DFT results

[r²SCAN+rVV10] monoclinic AuIn6Bi2 [P2/m, no. 10], Mössbauer signal from 197Au nuclei: Au quadrupole splitting = -0.19 mm/s, V_zz(Au) = -1.65 ×10²¹ V/m², Au quadrupolar asymmetry parameter η_Q = 0.81
[DFT-r2SCAN] monoclinic Y3Pd7Ge4 [C2/m, no. 12]: energy above the ground-state hull = 3 meV per atom